| formula | system | method | remark | result |
|---|---|---|---|---|
| bare monoclinic HfO2 (-111) slab | band of the Hf-Cl stretch of Cl bonded to Hf (one mode per cell) at the reacting site after the step HfCl3* → HfCl2* + Cl* (earlier: HfCl4 dissociates at its bond to Cl), cell area 1.3 nm² | r2SCAN+rVV10 | the product may have lower forms | mean length of the bonds involved in the stretch 2.332 Å; longitudinal Cartesian force constant between the bonded atoms 14.8 eV/Å² |
| hydroxylated α-cristobalite SiO2(101) (single silanols, 4.9 OH/nm²) | band of the O-H stretch of weakly hydrogen-bonded OH bonded to Si (the lower in wavenumber of 2 such; 2 modes per cell) at the reacting site before the step O-H* + Mo(NtBu)2(NMe2)2 → O-Mo(NtBu)2(NMe2)* + HNMe2, cell area 1.6 nm² | rev-vdW-DF2 | not checked against measurements | IR intensity per cell with the field normal to the surface 33 km/mol |